Simulation summary

SevenNet-0 (machine-learned potential) gives As replacing N (next to 1 Ga, 2 Ge and 1 Zn) in tetragonal Zn3Ga2Ge3N8 in P-4, #81 (1 in 16) a substitution energy of 3.41 eV.